Calculated properties

Q: What does r²SCAN give for Ti3H2Se3 [P-62m]?
A: The formation enthalpy is -0.94 eV atom⁻¹.

Q: What does r2SCAN+rVV10 give for MoGe3P5 [P-3m1, No. 164]?
A: The formation enthalpy is -0.15 eV atom⁻¹.

Task: estimate the r²SCAN result for Li3WO4(OH) [P63mc, No. 186].
Answer: formation enthalpy -2.16 eV atom⁻¹

Task: estimate the r²SCAN result for NiCu [P-6m2].
Answer: formation enthalpy 0.06 eV atom⁻¹

Task: estimate the r²SCAN result for WIr [Pnma, No. 62].
Answer: formation enthalpy -0.22 eV atom⁻¹

Q: What does r²SCAN give for Ta2RuAu [P4/nmm]?
A: The formation enthalpy is -0.24 eV atom⁻¹.

Task: estimate the r²SCAN result for Ti4Nb3Sn [Im-3m, No. 229].
Answer: formation enthalpy -0.11 eV atom⁻¹

Q: What does r²SCAN give for Nb4Mn5Ge3 [C2/m, No. 12]?
A: The formation enthalpy is -0.27 eV atom⁻¹.

Task: estimate the r2SCAN+rVV10 result for CuSc2O3(TeO3) [Pbcm, No. 57].
Answer: formation enthalpy -2.36 eV atom⁻¹

Q: What does r²SCAN give for Ba3GaTiN4 [P-1, No. 2]?
A: The formation enthalpy is -0.97 eV atom⁻¹.

Q: What does r2SCAN+rVV10 give for CuS2 [C2/m, No. 12]?
A: The formation enthalpy is -0.19 eV atom⁻¹.

Task: estimate the HSE06 result for K4MnFe3O8 [P-4, No. 81].
Answer: formation enthalpy -1.76 eV atom⁻¹

Q: What does r²SCAN give for Zr8O3N2 [C2/m, No. 12]?
A: The formation enthalpy is -1.93 eV atom⁻¹.

Task: estimate the r2SCAN+rVV10 result for Zn3Bi [P-3, No. 147].
Answer: formation enthalpy 0.01 eV atom⁻¹

Task: estimate the r²SCAN result for Fe2Se3 [Cmc21, No. 36].
Answer: formation enthalpy -0.30 eV atom⁻¹

Task: estimate the r²SCAN result for LaHfVO5 [Pca21, No. 29] (without spin polarization).
Answer: formation enthalpy -3.37 eV atom⁻¹